Simulation summary

Formula & Symmetry & Case & Method & Result \\
\hline
D022 TiAl3 & I4/mmm & - & DFT-HSE06 & mean density of states in a window of roughly ±0.4 eV centred on E_F 0.343 states/eV per atom \\
TaMoCuAl₈ intermetallic & Cm & neutral vacancy on the aluminum sublattice (next to 8 Al, 2 Cu and 2 Ta), cell size N_atoms = 33 & r2SCAN+SOC & mean density of states in a window of roughly ±0.4 eV centred on E_F 0.298 states/eV per atom \\
MnCoP₆ (manganese cobalt phosphide) & C2/m & neutral vacancy on the phosphorus sublattice (site 2 of 4), cell size N_atoms = 32 & DFT-r2SCAN & mean density of states in a window of roughly ±0.4 eV centred on E_F 0.261 states/eV per atom; spin polarisation near the Fermi level -72.43 %; cell spin magnetic moment 6.958 μ_B; largest local magnetic moment (spin contribution) 2.841 μ_B \\
CaCuSn & Pnma & Pb substituting for Sn, 1 in 8 & DFT (LDA) & mean density of states in a window of roughly ±0.4 eV centred on E_F 0.437 states/eV per atom \\
Ca₂Pd₄Ge₃Si & P-4m2 & neutral silicon self-interstitial, cell size N_atoms = 30 & r2SCAN+SOC & mean density of states in a window of roughly ±0.4 eV centred on E_F 0.421 states/eV per atom \\
Zr₃PdZn₈ intermetallic & Cm & neutral vacancy on the zinc sublattice (site 1 of 4), cell size N_atoms = 36 & BEEF-vdW & mean density of states in a window of roughly ±0.4 eV centred on E_F 0.623 states/eV per atom \\
TaMoS₃Te & Pm & - & r2SCAN+D3(BJ) & mean density of states in a window of roughly ±0.4 eV centred on E_F 0.324 states/eV per atom \\
Cu2Sb-type MnAlGe & P4/nmm & antimony substitutional on aluminum, 1 in every 8 substituted & rVV10 & mean density of states in a window of roughly ±0.4 eV centred on E_F 0.629 states/eV per atom; spin polarisation near the Fermi level -20.29 %; cell spin magnetic moment 15.47 μ_B; largest local magnetic moment (spin contribution) 2.044 μ_B \\